[LAK] Li4ZrTiSi2O10 in P4mm, +1.2% biaxial strain in the (001) plane: hole mass (harmonic mean over directions) = 1.593 m_e, energy relative to the unstrained cell = 1.851 meV/atom, mean in-plane stress, positive in tension = 2.502 GPa